* rhombohedral MnAg8O6 (space group R-3): DFT-r2SCAN maximum spin magnetic moment on a single atom 3.000 μB
* Ge8Se3Te5 (space group Cm), +1.5% biaxial strain in the (001) plane: DFT-r2SCAN strain energy per atom 1.752 meV atom⁻¹, half-trace of the in-plane stress tensor (compression negative) 0.759 GPa
* orthorhombic VCoSe4 (space group Cmmm), in the unit cell of CoVS4: PW91 density of states N(E) averaged over approximately E_F ± 0.2 eV 0.632 states/eV per atom
* SrZrO2Te (space group P4/mmm): DFT (LDA) effective mass of electrons 0.27 mₑ
* cubic CdLi6Cl8 (space group Fm-3m): PBE0 computed band gap 6.5 eV
* orthorhombic Nb2ZrHf2N5 (space group Immm), (001) plane strained biaxially by +0.75%: PET-OMAD-S (machine-learned potential) average volume per atom 11 Å³ per atom
* Ga8P5As3 (space group Pm): DFT (LDA) reciprocal of the direction-averaged inverse hole effective mass 0.141 mₑ
* gallium(II) telluride (GaTe), free-standing 2D crystal, uniaxial ΔL/L_0 = +1.5% along the in-plane direction orthogonal to a shortest lattice vector: PW91 E_vac − E_CBM 4.0 eV